crystal & space group & case & functional & remark & local magnetic moment on the Cd atom in charge state +2, within its PAW sphere [μB] & local magnetic moment on the Cd atom in charge state 0, within its PAW sphere [μB] \\
\hline
YAl$_3$N$_4$ & Cm & Cd substituting for Y, alloy with an ordered atomic arrangement & r²SCAN & the spin is unsure; this charge state isn't settled & 0.03 & 0.04 \\